Si(C$_2$H$_2$O$_3$)(OH)$_3$⁻ (aq), trigonal bipyramidal, singlet, ligand bound by 1 alcohol O and 1 carboxyl O; ligand, in any protonation state: glycolate | B3LYP-D4/C-PCM with 12 explicit outer waters | mean bond length from Si to the ligand's alcohol O: 1.702 Å | average Si–O(carboxyl) bond length: 1.915 angstrom | mean Si–OH bond distance: 1.681 angstrom | number of hydrogen bonds donated to outer-sphere water molecules: 3 | number of solute–outer water hydrogen bonds with the solute as acceptor: 6
aqueous [Si(C6H6O7)(OH)2(H2O)], trigonal bipyramidal, singlet, ligand bound by 1 alcohol O and 1 carboxyl O, protonated at carboxyl O ×2; ligand, in any protonation state: citrate | B3LYP-D4/C-PCM with 12 explicit outer waters | mean bond length from Si to the ligand's alcohol O: 1.677 Å | average Si–O(carboxyl) bond length: 1.844 angstrom | mean Si–OH bond distance: 1.657 angstrom | d$_{avg}$(Si–OH₂): 1.806 angstrom | number of hydrogen bonds donated to outer-sphere water molecules: 6 | number of solute–outer water hydrogen bonds with the solute as acceptor: 7